First-principles data

tetragonal iron hemiboride (I4/mcm), neutral iron vacancy defect (Vac_Fe), 24-site supercell; r2SCAN meta-GGA; mean radial shift ⟨Δr⟩ of the defect's first neighbours (negative if inward) -0.028 Å; largest displacement of a host atom 0.117 Å
TaMoO4 (Pm), 2D sheet, 1-layer; rev-vdW-DF2; cleavage energy Ecl 0.30 J/m^2